DFT results

r²SCAN predicts that PbFCl-type lanthanum fluoride selenide (P4/nmm, no. 129) has a valence-band separation E$_{v1}$ − E$_{v2}$ of 0.00 eV.
r2SCAN+rVV10 predicts that Rb3GaS3 (C2/m) has a valence-band separation E$_{v1}$ − E$_{v2}$ of 0.01 eV.
r²SCAN predicts that Ca3C3Se (P1) has a valence-band separation E$_{v1}$ − E$_{v2}$ of 0.75 eV.
r2SCAN+rVV10 predicts that KBiMgI6 (P312) has a valence-band separation E$_{v1}$ − E$_{v2}$ of 0.01 eV.